Compound & Space group & Case & Theory & Calculated band gap [eV] \\
\hline
MgZrCo2 & Fm-3m & - & PBEsol+DMFT & 0.00 \\
Cs$_2$PdS$_2$(010) & Cmc2$_1$, orthorhombic & film 12.5 angstroms in thickness & HSE03 & 1.48 \\